compound  system  theory  remark  direct multiphonon-emission cross section for conduction-band electron capture at 300 K, q = -1 [cm²]  direct multiphonon-emission cross section for conduction-band electron capture at 150 K, q = -1 [cm²]  direct multiphonon-emission cross section for conduction-band electron capture at 450 K, q = -1 [cm²]  direct multiphonon electron capture coefficient at 300 K for the defect in charge state -1 [cm³/s]  apparent activation energy for thermally activated electron capture, from σ_n(T) near 300 K, capture at charge -1 [eV]
4H-SiC  (Ge(Si) + V(C)) complex, hk configuration, Si(h) and C(k) sites, total magnetic moment 1 μ_B for q = -1 and 0 μ_B for q = -2  HSE06 + one-dimensional multiphonon theory  depends on where the coupling is taken; such values missed their lab check badly, and real capture can be far faster  2.7e-19  4.9e-20  5.5e-19  5.3e-12  0.05